{"formula": "tetragonal yttrium niobate", "xc": "mBEEF", "median energy of the optical transitions [eV]": 8.620}
{"formula": "orthorhombic Cs2LaScCd2S6", "sg": "Amm2", "case": "2 + 2 superlattice", "xc": "PBEsol", "median energy of the optical transitions [eV]": 5.428}
{"formula": "tetragonal HfTiGe2O8", "sg": "I-4", "case": "1 + 1 superlattice", "xc": "r2SCAN", "median energy of the optical transitions [eV]": 7.969}
{"formula": "monoclinic La2Se3 (lanthanum(III) selenide)", "sg": "P21/m", "xc": "GW (G0W0 from r2SCAN)", "median energy of the optical transitions [eV]": 5.489}
{"formula": "trigonal Sr2H2O2ClBr", "sg": "P3m1", "xc": "HSE06+BSE", "median energy of the optical transitions [eV]": 8.631}
{"formula": "orthorhombic RbKCu2C4", "sg": "Pmmm", "case": "2 + 2 superlattice", "xc": "PBEsol", "median energy of the optical transitions [eV]": 4.060}
{"formula": "rhombohedral KNbO3", "sg": "R3m", "xc": "PBEsol", "median energy of the optical transitions [eV]": 5.375}
{"formula": "monoclinic CaBiSbO4", "sg": "Cm", "case": "1 + 1 superlattice", "xc": "r2SCAN", "median energy of the optical transitions [eV]": 6.730}
{"formula": "monoclinic Mg3ZnSe2S2", "sg": "Pm", "case": "2 + 2 superlattice", "xc": "vdW-DF2", "median energy of the optical transitions [eV]": 5.850}
{"formula": "tetragonal MgZnC", "sg": "P4/mmm", "case": "2 + 2 superlattice", "xc": "HSE06+BSE", "median energy of the optical transitions [eV]": 4.198}
{"formula": "KNaTe", "sg": "P4/nmm", "xc": "sX-LDA", "median energy of the optical transitions [eV]": 4.880}
{"formula": "monoclinic Pb3SnSe2Te2", "sg": "Cm", "xc": "PBE0", "median energy of the optical transitions [eV]": 3.285}
{"formula": "orthorhombic PbSe2 (lead diselenide)", "sg": "Pnnm", "xc": "PBEsol", "median energy of the optical transitions [eV]": 2.043}
{"formula": "tetragonal Al2SbAs", "sg": "P-421m", "case": "2 + 2 superlattice", "xc": "sX-LDA", "median energy of the optical transitions [eV]": 4.315}
{"formula": "tetragonal BaMg2Sb2", "sg": "I4/mmm", "xc": "PBE0", "median energy of the optical transitions [eV]": 4.464}
{"formula": "monoclinic Sc2AlGaN4", "sg": "Pm", "case": "2 + 2 superlattice", "xc": "r2SCANh", "median energy of the optical transitions [eV]": 7.402}